DFT results

Crystal & Space group & System & Method & Remark & Electron affinity (EA) [eV] & measured \\
\hline
GaB2N2As & Cm & (010) surface, 9.1 Å film & DFT-LDA & doubtful: the cells may differ in a second way, such as a distortion that only some of them made, so their differences needn't come from the stated change & 4.22 & - \\
ordered YBiSe$_{1.5}$Te$_{1.5}$ & Cm & two-dimensional structure, number of layers: 2 & DFT-LDA & doubtful & 3.68 & - \\
ordered Mg$_{0.5}$Zn$_{0.5}$Cl$_{2}$ & P2/m & two-dimensional structure, number of layers: 2 & r2SCAN+D3(BJ) & - & 3.13 & - \\
sphalerite ZnTe (110) & - & 17.5 Å slab & GGA-PBEsol & - & 3.64 & ZnTe (F-43m): electron affinity = 3.5 eV (300 K) \\
Rb5H4Cl & I4/mmm & (001) surface, 9.3 Å film & GGA-PBE & - & 0.91 & - \\
ordered AlP$_{0.5}$As$_{0.25}$Sb$_{0.25}$ (11$\bar{2}$0) & R3m & 8.0 Å slab & r2SCAN+rVV10 & - & 4.21 & - \\
NaMoO$_{2}$ (11$\bar{2}$0) & R$\bar{3}$m & 5.6 Å slab & DFT-LDA & - & 2.43 & - \\
CdTe & - & (10-10) film, about 12 Å thick & SCAN & - & 4.10 & - \\
ordered GeS$_{0.5}$Se$_{0.5}$ & - & two-dimensional structure & GGA-PBEsol & - & 3.38 & - \\
Ga2AlAs3 & P3m1 & (11-20) surface, 8.0 Å film & WC & - & 3.95 & - \\
AlBN$_{2}$ & - & two-dimensional structure & GGA-PBE & - & 1.96 & - \\
MoSSe & Cm & two-dimensional structure, 1 monolayer & DFT-LDA & - & 4.34 & - \\
CuPt-ordered InSb$_{0.5}$As$_{0.5}$ (11$\bar{2}$0) & - & 4.5 Å slab & GGA-PBE & - & 3.71 & - \\
CaMoO$_{4}$ (001) & I4$_{1}$/a & 5.5 Å slab & r²SCAN & - & 3.60 & - \\
MgSnAs$_{2}$ (11$\bar{2}$0) & R3m & 4.3 Å slab & r²SCAN & - & 4.11 & - \\
hexagonal GeO$_{2}$ (0001) & - & 5.7 Å slab & RPBE & - & 5.67 & - \\